Computed values

| Crystal | Case | Theory | Result |
|---|---|---|---|
| Ru(CH2CHCH2)2(cod) adsorbed on Ru(0001) precovered with 7.5 CO per nm² | 1.59 nm² cell, cod: 1,5-cyclooctadiene | rev-vdW-DF2 | shortest bond from adsorbate C to surface Ru 2.29 Å; longest Ru-C bond length within the adsorbate 2.42 Å; longest C-C bond length within the adsorbate 1.54 Å |
| C2H5/RuAl(110) with mixed Al/Ru termination | - | rev-vdW-DF2 | shortest bond from adsorbate C to surface Ru 2.22 Å; shortest bond from adsorbate C to surface Al 2.40 Å; shortest bond from adsorbate H to surface Ru 1.84 Å; longest C-H bond length within the adsorbate 1.20 Å; C-C bond length within the adsorbate 1.50 Å |